Simulation summary

Within DFT-r2SCAN, Sr2Al3Ge (R-3m) is found to have a bulk resistivity at room temperature of 31 μΩ-cm.

CdZn2SeTeS (Cm) was studied in DFT-r2SCAN, where its formation energy per atom equals -0.7 eV atom⁻¹.